* Zn4Pd2Zr3 (Cccm): r²SCAN ρλ product along the least favorable axis 40.2 ×10⁻¹⁶ Ω m²
* lanthanum monosulphide (P63/mmc): r2SCAN+rVV10 ρλ product along the least favorable axis 102 ×10⁻¹⁶ Ω m²
* Ni6Zr5Sc (Immm): r²SCAN ρλ product along the least favorable axis 17.5 ×10⁻¹⁶ Ω m²
* ordered In1.5Ga4.5Sn (Immm): r²SCAN ρλ product along the least favorable axis 18.6 ×10⁻¹⁶ Ω m²
* VRh4Zn2Ga (P4/mmm): r²SCAN ρλ product along the least favorable axis 25.8 ×10⁻¹⁶ Ω m²
* CuCoZr (Cmcm): r²SCAN ρλ product along the least favorable axis 14.0 ×10⁻¹⁶ Ω m²
* Al8Cu4Np (I4/mmm): r²SCAN ρλ product along the least favorable axis 27.3 ×10⁻¹⁶ Ω m²
* Ag9Pd3Sr (C2/m): r²SCAN ρλ product along the least favorable axis 16.0 ×10⁻¹⁶ Ω m²